Q: What does TASK on r²SCAN geometries give for InAlP₂ (space group P-4m2) with 12.5% of the In atoms replaced by Ge (1.4×10²¹ cm⁻³) (periodically doped ordered alloy, neutral impurities, r2SCAN cell parameters from before doping, excluding SOC) (remark: not checked against measurements)?
A: The theoretical mean energy of the minority-spin Ge s level in the gap (above the valence band edge) is 2.32 eV, the theoretical bottom of the minority-spin Ge s level in the gap (above the valence band edge) is 2.01 eV, the theoretical top of the minority-spin Ge s level in the gap (above the valence band edge) is 2.47 eV, the filling of the minority-spin Ge s level in the gap is 3 % and the share on Ge of the minority-spin Ge s level in the gap is 29 %.